{"compound": "pristine TiN(100)", "system": "tricarbonyl(trimethylenemethane)ruthenium adsorbed on a full inhibitor layer of phenylphosphonic acid (bound by PhPO3H2 → PC6H6O3* + ½ H2; 4.5 per nm²), 1.78 nm² cell, gas at 10 Pa", "method": "transition-state theory on optB88-vdW//r2SCAN+rVV10", "remark": "not checked against measurements; its electronic state is in doubt; with estimated vibrations", "log10 of the equilibrium fractional coverage by the intact molecule at 250 °C, ignoring reactions": -9.4}
{"compound": "Mo(110) (clean surface)", "system": "H2 adsorbed on a full inhibitor layer of trimethoxy(phenyl)silane (bound by SiPh(OMe)3 → SiC9H13O3* + ½ H2; 1.3 per nm²), 1.54 nm² cell, gas at 10 Pa", "method": "transition-state theory on rev-vdW-DF2//r2SCAN+rVV10", "remark": "r2SCAN+rVV10 missed its lab check on layers' densities and losses", "log10 of the equilibrium fractional coverage by the intact molecule at 250 °C, ignoring reactions": -7.3}
{"compound": "amorphous Al2O3 with 7.2 OH per nm²", "system": "diethylzinc adsorbed on a full inhibitor layer of aniline (bound by aniline + OH* → C6H6N* + H2O; 4.5 per nm²), less one molecule per cell,, 1.11 nm² cell, gas at 10 Pa", "method": "transition-state theory on optB88-vdW//r2SCAN+rVV10", "remark": "not checked against measurements; crowded by its periodic images; one patch of a glass that a learned potential made; the slab has a lower form; with estimated vibrations", "log10 of the equilibrium fractional coverage by the intact molecule at 250 °C, ignoring reactions": -7.0}
{"compound": "Ru(10-10) (clean surface)", "system": "MoF6 adsorbed, 0.92 nm² cell, gas at 10 Pa", "method": "transition-state theory on rev-vdW-DF2//r2SCAN+rVV10", "remark": "this method missed its lab check on desorption; its electronic state is in doubt; r2SCAN+rVV10's magnetism here may be an artefact", "log10 of the equilibrium fractional coverage by the intact molecule at 250 °C, ignoring reactions": 0.0}
{"compound": "Cu(111) (clean surface)", "system": "Co(CO)3(NO) adsorbed on a full inhibitor layer of butanethiol (bound by BuSH → C4H9S* + ½ H2; 6.1 per nm²), less one molecule per cell,, 1.48 nm² cell, gas at 10 Pa", "method": "transition-state theory on rev-vdW-DF2//r2SCAN+rVV10", "remark": "not checked against measurements; with estimated vibrations", "log10 of the equilibrium fractional coverage by the intact molecule at 250 °C, ignoring reactions": -9.6}
{"compound": "amorphous SiO2 with 4.1×10¹⁴ OH/cm²", "system": "Mo(CO)6 adsorbed on a full inhibitor layer of octylphosphonic acid (bound by OctPO3H2 + OH* → PC8H18O3* + H2O; 4.1 per nm²), 1.45 nm² cell, gas at 10 Pa", "method": "transition-state theory on r2SCAN+rVV10", "remark": "not checked against measurements; one patch of a glass that a learned potential made; the slab has a lower form; with estimated vibrations", "log10 of the equilibrium fractional coverage by the intact molecule at 250 °C, ignoring reactions": -8.5}
{"compound": "amorphous HfO2 with 6.7×10¹⁴ OH/cm²", "system": "tetrakis(dimethylamido)molybdenum adsorbed, 1.19 nm² cell, gas at 10 Pa", "method": "transition-state theory on r2SCAN+rVV10", "remark": "not checked against measurements; a structure isn't fully relaxed; one patch of a glass that a learned potential made", "log10 of the equilibrium fractional coverage by the intact molecule at 250 °C, ignoring reactions": -5.9}
{"compound": "uncovered cubic TaN(100) in a distorted form", "system": "(ethylcyclopentadienyl)(pyrrolyl)ruthenium adsorbed, 1.54 nm² cell, gas at 10 Pa", "method": "transition-state theory on r2SCAN+rVV10", "remark": "not checked against measurements; a structure isn't fully relaxed; the adsorbed molecule has a nearly broken bond; the ideal slab's distortion is peculiar to this cell", "log10 of the equilibrium fractional coverage by the intact molecule at 250 °C, ignoring reactions": 0.0}
{"compound": "W(110) (clean surface)", "system": "SiH2I2 adsorbed on a full inhibitor layer of butanethiol (bound by BuSH → C4H9S* + ½ H2; 6.1 per nm²), 1.48 nm² cell, gas at 10 Pa", "method": "transition-state theory on optB88-vdW//r2SCAN+rVV10", "remark": "not checked against measurements; with estimated vibrations", "log10 of the equilibrium fractional coverage by the intact molecule at 400 °C, ignoring reactions": -10.8}
{"compound": "silicon (100) surface, 2×1 dimer reconstruction, with one hydrogen atom on each dimer atom", "system": "bis(acetylacetonato)dicarbonylruthenium adsorbed, 2.36 nm² cell, gas at 10 Pa", "method": "transition-state theory on rev-vdW-DF2//r2SCAN+rVV10", "remark": "not checked against measurements", "log10 of the equilibrium fractional coverage by the intact molecule at 250 °C, ignoring reactions": -10.3}
{"compound": "amorphous MoO3 with 4.1 OH per nm² (a model of molybdenum's native oxide), carrying the product of Ru(chd)(CO)3 → Ru(chd)(CO)2* + CO", "system": "H2 adsorbed, 1.46 nm² cell, gas at 10 Pa", "method": "transition-state theory on optB88-vdW//r2SCAN+rVV10", "remark": "not checked against measurements; one patch of a glass that a learned potential made; the precursor's own reaction is doubtful", "log10 of the equilibrium fractional coverage by the intact molecule at 250 °C, ignoring reactions": -8.6}
{"compound": "Co(0001) (clean surface)", "system": "MoO2Cl2 adsorbed on a full inhibitor layer of butanal (bound by butanal → C4H7O* + ½ H2; 6.1 per nm²), less one molecule per cell,, 1.47 nm² cell, gas at 10 Pa", "method": "transition-state theory on optB88-vdW//r2SCAN+rVV10", "remark": "not checked against measurements; it binds more strongly between the inhibitors; the reference layer relaxed to a lower form; with estimated vibrations", "log10 of the equilibrium fractional coverage by the intact molecule at 400 °C, ignoring reactions": -9.5}
{"compound": "wurtzite CoO(0001) with 5.7 bridging OH per nm² (a model of cobalt's native oxide)", "system": "MoO2Cl2 adsorbed on a full inhibitor layer of butylphosphonic acid (bound by BuPO3H2 → PC4H10O3* + H*; 2.8 per nm²), 1.40 nm² cell, gas at 10 Pa", "method": "transition-state theory on optB88-vdW//r2SCAN+rVV10", "remark": "not checked against measurements; this method nearly closes the oxide's gap; with estimated vibrations", "log10 of the equilibrium fractional coverage by the intact molecule at 400 °C, ignoring reactions": -5.4}